Simulation summary

When InGaS2 in Pmn21 (-2.4% uniaxial strain along [010], other dimensions held) is calculated with HSE06, the calculated E_gap is 2.9 eV. When WRu2Cu in Fm-3m is calculated with r2SCAN, the softest optical mode frequency at q = 0 (negative if unstable) is 141.1 1/cm. We ran r2SCAN on MgZn3Se2Te2 in P3m1 (-2.4% biaxial strain in the (0001) plane) and found that its mean atomic volume is 26 Å³ per atom. When Al4P2AsSb in R3m (at p = 4 GPa) is calculated with LDA, the mean atomic volume is 21 Å³ per atom.